Calculated properties

Task: estimate the DD-PBE0 on HSE06 geometries result for the Ti–Be complex (Ti(Si)–Be(Si)) in 4H-SiC in P6_3mc (4H polytype, charge -1, spin 1/2, on the hexagonal site of Si and the quasi-cubic site of Si, about C1 symmetry, nucleus: C with 3 Si at 1.86 Å, with the most spin).
Answer: ¹³C isotropic hyperfine parameter a_iso 62.9 MHz, axial component b of the carbon-13 hyperfine tensor (A∥ = a + 2b) 48.5 MHz and integrated spin magnetization in the atom's Voronoi volume 0.522 electrons